gaseous Rh(C5Me5)(CO) (name: carbonyl(pentamethylcyclopentadienyl)rhodium) was studied in G0W0@ωB97X-D3(BJ)//ωB97X-D3(BJ) (remark: not checked against measurements; a ground state's spin is unsure), where its binding energy of occupied level 13 (counted from the highest, with levels of like energy grouped) equals 14.6 eV, its binding energy of occupied level 14 (counted from the highest, with levels of like energy grouped) equals 14.6 eV, its binding energy of occupied level 15 (counted from the highest, with levels of like energy grouped) equals 14.6 eV, its binding energy of occupied level 16 (counted from the highest, with levels of like energy grouped) equals 15.3 eV, its binding energy of occupied level 17 (counted from the highest, with levels of like energy grouped) equals 15.6 eV and its binding energy of occupied level 18 (counted from the highest, with levels of like energy grouped) equals 17.0 eV.